Calculated properties

Task: estimate the an optimally tuned hybrid (PBE-based) result for Ti3SnO8 (No. 3).
Answer: tuned share of exact exchange at short range 22.1 % and spread of the Wannier function that it's tuned on 1.03 Å²

Q: What does an optimally tuned hybrid (PBE-based) give for Ag2HgGeTe2S2 (No. 5)?
A: The tuned share of exact exchange at short range is 27.7 % and the spread of the Wannier function that it's tuned on is 3.36 Å².

Q: What does an optimally tuned hybrid (PBE-based) give for BaAg2SiS4 (I222)?
A: The tuned share of exact exchange at short range is 29.8 % and the spread of the Wannier function that it's tuned on is 2.42 Å².

Q: What does an optimally tuned hybrid (PBE-based) give for SrLa4Si3O13 (No. 173)?
A: The tuned share of exact exchange at short range is 25.1 % and the spread of the Wannier function that it's tuned on is 1.24 Å².

Q: What does an optimally tuned hybrid (PBE-based) give for InNbO4 (P2/c)?
A: The tuned share of exact exchange at short range is 22.2 % and the spread of the Wannier function that it's tuned on is 1.14 Å².

Q: What does an optimally tuned hybrid (PBE-based) give for AgCuZnSiTe4 (I-4)?
A: The tuned share of exact exchange at short range is 31.1 % and the spread of the Wannier function that it's tuned on is 3.21 Å².

Task: estimate the an optimally tuned hybrid (PBE-based) result for beta-AgVO3 (Cm).
Answer: tuned share of exact exchange at short range 38.7 % and spread of the Wannier function that it's tuned on 0.86 Å²

Q: What does an optimally tuned hybrid (PBE-based) give for Tl8Sn8SbP7S32 (P1)?
A: The tuned share of exact exchange at short range is 23.3 % and the spread of the Wannier function that it's tuned on is 2.33 Å².

Task: estimate the an optimally tuned hybrid (PBE-based) result for Ag2BiO3 (Pnn2).
Answer: tuned share of exact exchange at short range 14.8 % and spread of the Wannier function that it's tuned on 1.20 Å²

Q: What does an optimally tuned hybrid (PBE-based) give for kyawthuite (BiSbO4) (C2/c)?
A: The tuned share of exact exchange at short range is 23.4 % and the spread of the Wannier function that it's tuned on is 0.99 Å².

Task: estimate the an optimally tuned hybrid (PBE-based) result for zinc-blende CdSe.
Answer: tuned share of exact exchange at short range 31.9 % and spread of the Wannier function that it's tuned on 2.90 Å²

Task: estimate the an optimally tuned hybrid (PBE-based) result for YScO3 (No. 73).
Answer: tuned share of exact exchange at short range 26.4 % and spread of the Wannier function that it's tuned on 1.16 Å²

Task: estimate the an optimally tuned hybrid (PBE-based) result for BiF3 (Pnma).
Answer: tuned share of exact exchange at short range 35.5 % and spread of the Wannier function that it's tuned on 0.59 Å²

Q: What does an optimally tuned hybrid (PBE-based) give for olivine Mg2GeO4?
A: The tuned share of exact exchange at short range is 32.3 % and the spread of the Wannier function that it's tuned on is 0.91 Å².

Task: estimate the an optimally tuned hybrid (PBE-based) result for Sr8Cr7O28(SO4) (No. 1).
Answer: tuned share of exact exchange at short range 36.6 % and spread of the Wannier function that it's tuned on 1.59 Å²

Q: What does an optimally tuned hybrid (PBE-based) give for Ba2P2Se6 (No. 14)?
A: The tuned share of exact exchange at short range is 34.8 % and the spread of the Wannier function that it's tuned on is 4.29 Å².

Q: What does an optimally tuned hybrid (PBE-based) give for chalcopyrite LiInTe2 (No. 122)?
A: The tuned share of exact exchange at short range is 35.5 % and the spread of the Wannier function that it's tuned on is 2.87 Å².

Q: What does an optimally tuned hybrid (PBE-based) give for Cu2ZnSiS4 (Pc)?
A: The tuned share of exact exchange at short range is 25.4 % and the spread of the Wannier function that it's tuned on is 4.34 Å².

Task: estimate the an optimally tuned hybrid (PBE-based) result for BaSn3S4 (Pm).
Answer: tuned share of exact exchange at short range 30.7 % and spread of the Wannier function that it's tuned on 2.60 Å²

Q: What does an optimally tuned hybrid (PBE-based) give for AgCd2GaSe4 (No. 121)?
A: The tuned share of exact exchange at short range is 32.6 % and the spread of the Wannier function that it's tuned on is 2.74 Å².

Q: What does an optimally tuned hybrid (PBE-based) give for InGeSe3 (No. 162)?
A: The tuned share of exact exchange at short range is 25.1 % and the spread of the Wannier function that it's tuned on is 5.87 Å².

Q: What does an optimally tuned hybrid (PBE-based) give for ZrSi26C27 (No. 216)?
A: The tuned share of exact exchange at short range is 19.3 % and the spread of the Wannier function that it's tuned on is 2.89 Å².

Q: What does an optimally tuned hybrid (PBE-based) give for NaInTe2 (No. 140)?
A: The tuned share of exact exchange at short range is 31.0 % and the spread of the Wannier function that it's tuned on is 3.00 Å².

Task: estimate the an optimally tuned hybrid (PBE-based) result for AgHg2GaS4 (I-42m).
Answer: tuned share of exact exchange at short range 25.1 % and spread of the Wannier function that it's tuned on 2.30 Å²

Task: estimate the an optimally tuned hybrid (PBE-based) result for Ag3Ge5P6 (No. 217).
Answer: tuned share of exact exchange at short range 16.8 % and spread of the Wannier function that it's tuned on 3.59 Å²

Task: estimate the an optimally tuned hybrid (PBE-based) result for kesterite Ag2ZnSiS4.
Answer: tuned share of exact exchange at short range 29.3 % and spread of the Wannier function that it's tuned on 2.03 Å²

Task: estimate the an optimally tuned hybrid (PBE-based) result for Y2Si4CN6 (No. 14).
Answer: tuned share of exact exchange at short range 24.5 % and spread of the Wannier function that it's tuned on 1.65 Å²

Task: estimate the an optimally tuned hybrid (PBE-based) result for Cu2HgGeSeS3 (No. 8).
Answer: tuned share of exact exchange at short range 26.2 % and spread of the Wannier function that it's tuned on 0.69 Å²

Task: estimate the an optimally tuned hybrid (PBE-based) result for zinc-blende CdS (No. 216).
Answer: tuned share of exact exchange at short range 29.7 % and spread of the Wannier function that it's tuned on 2.89 Å²

Q: What does an optimally tuned hybrid (PBE-based) give for Ag2Ga2TeSe3 (C2)?
A: The tuned share of exact exchange at short range is 31.1 % and the spread of the Wannier function that it's tuned on is 3.06 Å².

Q: What does an optimally tuned hybrid (PBE-based) give for ordered ZnSe0.8S0.2 (No. 160)?
A: The tuned share of exact exchange at short range is 36.5 % and the spread of the Wannier function that it's tuned on is 3.11 Å².

Q: What does an optimally tuned hybrid (PBE-based) give for PtIn6Ga2O8 (No. 225)?
A: The tuned share of exact exchange at short range is 27.3 % and the spread of the Wannier function that it's tuned on is 2.73 Å².